First-principles data

HSE06 at r²SCAN's lattice predicts that the N$_{C}$–F$_{C}$ pair in 4H-SiC in No. 186 (4H polytype, 0 charge state, C1 symmetry) has a shortest F–Si bond length at the defect of 1.634 angstrom and a ⟨d(N–Si)⟩ over 3 Si neighbors of the defect N of 1.769 angstrom.

r²SCAN+rVV10 gives an F atom (bonded to Si, and to Si of the surface) of intact adsorbed SiMe3F on bare Si(100) p(2×2) surface with tilted dimers (surface concentration Γ = 0.85 nm⁻²) (remark: at best metastable, as a reacted form is lower) a bonded F–Si distance of 1.70 angstrom, a bond length between adsorbate F and surface Si of 1.96 angstrom and a z coordinate relative to the highest non-hydrogen atom of the slab without adsorbate of 1.2 angstrom.

PBEsol at r²SCAN's lattice gives a F$_{i}$ center in α-quartz SiO$_2$ in No. 154 (C1 geometry, q = -1) a length of the defect's F-Si bond of 1.716 angstrom.